Calculated properties

Crystal & Symmetry & Method & Remark & Highest optical phonon frequency at Γ [cm-1] \\
\hline
CuAlTe2 & I-42d & DFT-PBEsol & without LO-TO splitting & 323 \\